Q: What does DFT (r2SCAN) give for a Zn atom (bonded to 4 O; 3.88 Å from the defect) at interstitial H (charge -1; as a hydroxyl; nearest metals Zn at 2.4 Å, In at 2.6 Å, In at 3.0 Å, Ga at 3.2 Å and Ga at 3.2 Å) in underdense amorphous InGaZnO4 of density 5.24 g/cm³ (remark: such values missed their lab check; a learned potential made the glass; metals trap two of the electrons, and in HSE06 such forms are almost never as stable as charge +1; includes a lasting rearrangement of the glass)?
A: The C_Q(⁶⁷Zn) is -10.8 MHz and the η (EFG) is 0.54.